Calculated properties

Compound & Symmetry & Method & Cell parameter a [Å] & Lattice parameter c [Å] & Density ρ [g/cm^3] & Average nearest-neighbor distance ⟨dNN⟩ [Å] & Mean bond length at the Ac site for 7-fold coordination [Å] & lab value \\
\hline
trigonal actinium sesquioxide & P-3m1 & PBEsol & 4.064 & 6.224 & 9.362 & 2.516 & 2.603 & a = 4.07, c = 6.29 Å (hexagonal La2O3 type, X-ray diffraction), density 9.19 g/cm³ (printed as specific gravity) \\